DFT results

Compound & System & Theory & Dipole moment [D] \\
\hline
gaseous NbI & name: niobium monoiodide & ωB97M-V without VV10//ωB97X-D3(BJ) & 4.48 \\
gaseous Hf(OC6H5)(CH3O)(MeCp)(CH3) & - & ωB97X-D3(BJ) & 2.22 \\